rev-vdW-DF2 predicts that the band of the O-H stretch of hydrogen-bonded OH bonded to two Al (the higher in wavenumber of 2 such; one mode per cell) at the reacting site after the step O-H* + Hf(MeCp)2Me(OMe) → O-Hf(MeCp)2(OMe)* + CH4 on hydroxylated α-Al2O3(0001) surface with 15.3 bridging OH groups per nm² (lateral cell size 1.4 nm²) (remark: the product may have lower forms) has a ⟨d⟩ of the stretching bonds of 0.976 Å.

rev-vdW-DF2 predicts that the band of the Si-O stretch of OH bonded to Si (the lower in wavenumber of 2 such; one mode per cell) at the reacting site after the step O-SiH2I* + H2O → O-SiH2(OH)* + HI (earlier: SiH2I2 binds at O-H and loses I as HI) on low-cristobalite SiO2(101) (single-silanol coverage: 4.9 nm⁻²) (lateral cell size 1.6 nm²) (remark: the product may have lower forms) has a ⟨d⟩ of the stretching bonds of 1.661 Å.

r2SCAN+rVV10 gives the band of the Si-H stretch of SiH bonded to three Si (2 modes per cell) at the reacting site before the step BH3(g) + H* → BH2* + H2(g) (at a surface Si atom) on H/Si(001)-(2×1) (lateral cell size 2.4 nm²) a ⟨d⟩ of the stretching bonds of 1.493 Å and a Cartesian interatomic force constant along the bond of 16.1 eV/Å².

rev-vdW-DF2 predicts that the band of the antisymmetric C-H stretch of CH3 bonded to Si (6 modes per cell) at the reacting site after the step O-H* + SiMe3(NMe2) → O-SiMe3* + HNMe2 on hydroxylated monoclinic HfO2(-111) with terminal and bridging OH densities of 2.3 and 2.3 nm⁻² respectively (lateral cell size 1.3 nm²) (remark: the product may have lower forms) has a ⟨d⟩ of the stretching bonds of 1.103 Å.